First-principles data

[DFT (r2SCAN)] RuNaO3 (P2_1/m, no. 11): density of states N(E) averaged over approximately EF ± 0.2 eV = 0.306 states/eV per atom, spin polarization near the Fermi level = 99.99 %, largest local magnetic moment (spin contribution) = 0.489 Bohr magnetons
[LDA (VWN)] Ti2Cr (Cmcm), at 8 GPa: density of states N(E) averaged over approximately EF ± 0.2 eV = 1.369 states/eV per atom
[rev-vdW-DF2] ZnPd2Ca2 (Immm, no. 71): density of states N(E) averaged over approximately EF ± 0.2 eV = 0.395 states/eV per atom
[hybrid DFT (HSE06)] Al4CuW (P4/mmm, no. 123): density of states N(E) averaged over approximately EF ± 0.2 eV = 0.331 states/eV per atom
[DFT (PBEsol)] sodium ozonide (P2_1, no. 4): density of states N(E) averaged over approximately EF ± 0.2 eV = 1.157 states/eV per atom, Hill-averaged shear modulus GH = 5.05 GPa, Hill Young's modulus EH = 14.05 GPa, Hill-averaged Poisson ratio = 0.391, longitudinal wave velocity of the polycrystalline aggregate = 3.588 km/s, polycrystalline transverse sound velocity = 1.517 km/s
[hybrid DFT (HSE06)] In3AlBa (I4mm, no. 107), keeping the BaMgIn3 lattice: density of states N(E) averaged over approximately EF ± 0.2 eV = 0.274 states/eV per atom
[DFT (r2SCAN)] CaPb2SbBr2Cl (P4/mmm, no. 123): density of states N(E) averaged over approximately EF ± 0.2 eV = 0.128 states/eV per atom
[hybrid DFT (HSE06)] Ca2N2F (C2/c), +1% biaxial strain in the (001) plane: density of states N(E) averaged over approximately EF ± 0.2 eV = 0.148 states/eV per atom, strain energy Es = 1.081 meV/atom, mean in-plane stress (negative in compression) = 1.148 GPa
[OFR2] In2SbTe (P4/mmm, no. 123), keeping the Sc2SbTe lattice: density of states N(E) averaged over approximately EF ± 0.2 eV = 0.260 states/eV per atom, ⟨vF⟩ = 11.68 10⁵ m/s
[DFT (r2SCAN)] NbSn2 (I4/mmm): density of states N(E) averaged over approximately EF ± 0.2 eV = 0.365 states/eV per atom, ⟨vF⟩ = 6.249 10⁵ m/s, orientationally averaged unscreened plasma frequency = 4.490 eV, basal-plane Drude plasma energy ħω_p = 4.837 eV, c-axis unscreened plasma energy = 3.698 eV, bulk resistivity × MFP, directional mean = 17.16 10⁻¹⁶ Ω m²
[optB88-vdW] MgMo2Au3 (P4/mmm): density of states N(E) averaged over approximately EF ± 0.2 eV = 0.644 states/eV per atom
[rev-vdW-DF2] ordered Ta0.5Nb0.5Si2 (Cm, no. 8): density of states N(E) averaged over approximately EF ± 0.2 eV = 0.561 states/eV per atom
[r2SCAN+SOC] LaPtGe2Al (I4mm, no. 107), keeping the LaPtGe2Si lattice: density of states N(E) averaged over approximately EF ± 0.2 eV = 0.351 states/eV per atom
[GW (G₀W₀@PBE)] B2 RuV: density of states N(E) averaged over approximately EF ± 0.2 eV = 1.646 states/eV per atom, ⟨vF⟩ = 2.683 10⁵ m/s
[rSCAN] Au2VNb (P4/mmm, no. 123), (110) plane strained biaxially by -1.5%: density of states N(E) averaged over approximately EF ± 0.2 eV = 1.014 states/eV per atom, ⟨vF⟩ = 3.356 10⁵ m/s
[DFT-LDA] PbCoFeMo (F-43m, no. 216): density of states N(E) averaged over approximately EF ± 0.2 eV = 1.157 states/eV per atom, ⟨vF⟩ = 1.757 10⁵ m/s, spin polarization near the Fermi level = 22.96 %, largest local magnetic moment (spin contribution) = 1.238 Bohr magnetons